Calculated properties

According to r2SCAN, Ru3Rh2Co7 (P3m1, #156) (remark: doubtful: two programs disagree under PBEsol) has a net magnetic moment of 1.20 μB/atom.